DFT results

Crystal; Symmetry; System; Theory; Remark; Result
isolated La atom dissolved interstitially in an amorphous Si-rich SiN:H dielectric (H atomic fraction 13%); -; charge q = +1, EF − E_VBM = Eg/2, mean of the per-cell minimum-energy sites; DFT (r2SCAN); "not checked against measurements; the glass is a bond-switching model"; "E_sol (ref. bulk La) -1.43 eV; solution energy (atomic La reference) -5.36 eV"
IrO2; P42/mnm; S trapped at a vacancy of O, S next to 3 Ir and 1 O, including the vacancy's formation, S taken from S2 gas, removed O referred to the pure element; r²SCAN+rVV10 on rescaled r²SCAN geometries; not checked against measurements; "dissolution energy neglecting zero-point vibrations 1.78 eV; E_sol incl. r2SCAN ZPE 1.85 eV"
Ni3Si; Pm-3m; Co on Ni's site; optB86b-vdW on r²SCAN geometries; not checked against measurements; solution energy of Co relative to bulk Co and bulk Ni 0.35 eV
nickel disilicide; No. 225; substitutional vanadium impurity at the Ni site, chemical potentials bounded by the elemental phases or spontaneous vacancy formation, competing compounds not considered; optB86b-vdW on r²SCAN geometries; not checked against measurements; "solution energy of V under Ni-rich conditions, relative to bulk V 1.30 eV; solution energy of V under Si-rich conditions, relative to bulk V 0.31 eV"
pentatitanium trisilicide; No. 193; Cr_Si center; PBEsol on r²SCAN geometries; not checked against measurements; solution energy of Cr relative to bulk Cr and bulk Si 3.22 eV
iridium monosilicide; No. 62; V_Ir–F complex, F adjacent to 1 Si and 1 Ir, including the cost of creating the vacancy, HF as F source with H2 as by-product, elemental reservoir for the removed Ir; r²SCAN+rVV10 on rescaled r²SCAN geometries; not checked against measurements; "dissolution energy neglecting zero-point vibrations 2.75 eV; E_sol incl. r2SCAN ZPE 2.70 eV"
an extra Mn atom in fluorosilicate glass (SiOF) with 7% F; -; charge +2, Fermi level at mid-gap, mean over cells' lowest sites; HSE06 on r²SCAN geometries; "not checked against measurements; the glass is a bond-switching model"; solution energy (atomic Mn reference) -1.34 eV
titanium interstitial in hydrogenated SiCN glass, 21 at.% hydrogen; -; charge q = +3, EF − E_VBM = Eg/2, mean of the per-cell minimum-energy sites; DFT (r2SCAN); "not checked against measurements; the glass is a bond-switching model; the guest binds to a flaw of the glass in some cells; the glass settled further in some cells"; "E_sol (ref. bulk Ti) 1.50 eV; solution energy (atomic Ti reference) -3.15 eV"
Ag interstitial in a-Ta2O5; -; charge q = +1, EF − E_VBM = Eg/2, mean of the per-cell minimum-energy sites; DD-PBE0 on r²SCAN geometries; "not checked against measurements; a learned potential made the glass; the glass settled further in some cells"; solution energy (atomic Ag reference) -2.30 eV
zirconium; No. 194; Y_Zr center; optB86b-vdW on r²SCAN geometries; not checked against measurements; solution energy of Y relative to bulk Y 0.24 eV
interstitial Y atom in organosilicate glass (SiCOH) with 25% CH2 bridges; -; charge state 0, ground-state site in each structural model, averaged over models; PBEsol on r²SCAN geometries; "not checked against measurements; the glass is a bond-switching model"; "E_sol (ref. bulk Y) 1.07 eV; solution energy (atomic Y reference) -3.54 eV"
B interstitial in a-TiB2; -; initially placed in the largest voids and relaxed, averaged over sites; PBEsol on r²SCAN geometries; "not checked against measurements; a learned potential made the glass; the glass settled further at some sites"; E_sol (ref. bulk B) -0.47 eV
intermetallic Ni2Al3; No. 164; La_Ni center; RPBE on r²SCAN geometries; not checked against measurements; solution energy of La relative to bulk La and bulk Ni 2.72 eV
TiAlN2 (titanium aluminum nitride); No. 141; V_Ti–Ar complex, Ar next to 6 N and 7 Ti and 5 Al, one Al atom moved from its own site to a site of Ti, including the vacancy's formation, Ar taken from Ar gas, removed Ti referred to the pure element; RPBE on rescaled r²SCAN geometries; not checked against measurements; "dissolution energy neglecting zero-point vibrations 10.88 eV; E_sol incl. r2SCAN ZPE 10.94 eV"
an extra Hf atom in amorphous Pd80Si20; -; relaxed from the largest voids, mean over sites; DFT (r2SCAN); "not checked against measurements; a learned potential made the glass"; E_sol (ref. bulk Hf) -1.56 eV
tantalum disilicide; No. 180; Rh_Ta center, chemical potentials bounded by the elemental phases or spontaneous vacancy formation, competing compounds not considered; RPBE on r²SCAN geometries; not checked against measurements; "solution energy of Rh under Ta-rich conditions, relative to bulk Rh 0.89 eV; solution energy of Rh under Si-rich conditions, relative to bulk Rh -0.44 eV"
cobalt; No. 194; C_i center, ferromagnetic state, energetically preferred site, 6-fold Co-coordinated C, CH4 as C source and H2 as by-product; PBEsol on rescaled RPBE geometries; the same calculation in RPBE missed its lab check on heats of solution; "dissolution energy neglecting zero-point vibrations 1.95 eV; dissolution energy with RPBE zero-point correction 1.42 eV"
W2C; P-31m; Rh on C's site, the lowest of the inequivalent sites, rich limits set by the pure elements or spontaneous vacancies, ignoring other compounds; DFT (r2SCAN); not checked against measurements; "solution energy of Rh under W-rich conditions, relative to bulk Rh 4.07 eV; solution energy of Rh under C-rich conditions, relative to bulk Rh 4.16 eV"
Co interstitial in a-Y2O3; -; charge state 0, ground-state site in each structural model, averaged over models; HSE06 on r²SCAN geometries; "not checked against measurements; a learned potential made the glass; the glass settled further in some cells"; solution energy (atomic Co reference) -1.87 eV
an extra Ni atom in borosilicate glass with four B to 15 Si; -; charge +1, Fermi level at mid-gap, mean over cells' lowest sites; r²SCAN+rVV10 on r²SCAN geometries; "not checked against measurements; the glass is a bond-switching model"; "E_sol (ref. bulk Ni) 2.50 eV; solution energy (atomic Ni reference) -2.35 eV"
ZrC; Fm-3m; Si on Zr's site; PBEsol on r²SCAN geometries; not checked against measurements; solution energy of Si relative to bulk Si and bulk Zr 5.45 eV
Pt interstitial in a-Ru72B28; -; initially placed in the largest voids and relaxed, averaged over sites; PBEsol on r²SCAN geometries; "not checked against measurements; a learned potential made the glass"; E_sol (ref. bulk Pt) 0.81 eV
NiSi; Pnma; Ir on Si's site; PBEsol on r²SCAN geometries; not checked against measurements; solution energy of Ir relative to bulk Ir and bulk Si 2.33 eV
Ta2C; P-3m1; Rh on Ta's site, rich limits set by the pure elements or spontaneous vacancies, ignoring other compounds; RPBE on r²SCAN geometries; not checked against measurements; "solution energy of Rh under Ta-rich conditions, relative to bulk Rh 1.81 eV; solution energy of Rh under C-rich conditions, relative to bulk Rh 0.82 eV"
a-SnO2; -; one Ne atom, most stable location in one simulation box, center-to-nearest-atom distance in undisturbed glass: 2.38 Å, shortest contact: Ne···O 2.49 Å; PBE0-D3(BJ) on r²SCAN+rVV10 geometries; "not checked against measurements; a learned potential made the glass"; energy of solution from the gas phase (negative if energetically favourable) 0.33 eV
divanadium nitride; No. 162; Be_V center, chemical potentials bounded by the elemental phases or spontaneous vacancy formation, competing compounds not considered; PBEsol on r²SCAN geometries; not checked against measurements; "solution energy of Be under V-rich conditions, relative to bulk Be 1.84 eV; solution energy of Be under N-rich conditions, relative to bulk Be 0.16 eV"
an extra Ir atom in borophosphosilicate glass with three B and two P to 14 Si; -; charge +2, Fermi level at mid-gap, mean over cells' lowest sites; HSE06 on r²SCAN geometries; "not checked against measurements; the glass is a bond-switching model"; solution energy (atomic Ir reference) -0.31 eV
titanium carbide; No. 225; Ga_C center; PBEsol on r²SCAN geometries; not checked against measurements; solution energy of Ga relative to bulk Ga and diamond 3.47 eV
a-MgAl2O4; -; one Ne atom, most stable location in one simulation box, center-to-nearest-atom distance in undisturbed glass: 2.46 Å, shortest contact: Ne···Al 2.51 Å; r²SCAN on r²SCAN+rVV10 geometries; "not checked against measurements; a learned potential made the glass"; energy of solution from the gas phase (negative if energetically favourable) 0.52 eV
titanium monosilicide; No. 62; Mn_Ti center, chemical potentials bounded by the elemental phases or spontaneous vacancy formation, competing compounds not considered; DFT (r2SCAN); not checked against measurements; "solution energy of Mn under Ti-rich conditions, relative to bulk Mn 1.69 eV; solution energy of Mn under Si-rich conditions, relative to bulk Mn 0.08 eV"
titanium diboride; No. 191; Sn_Ti center; DFT (r2SCAN); "not checked against measurements; may not be converged with the cell's size"; solution energy of Sn relative to bulk Sn and bulk Ti 7.83 eV
Ga interstitial in a-WN; -; initially placed in the largest voids and relaxed, averaged over sites; DFT (r2SCAN); "not checked against measurements; a learned potential made the glass; the glass settled further at some sites; an estimate, as the glass settled further at some sites"; E_sol (ref. bulk Ga) 0.94 eV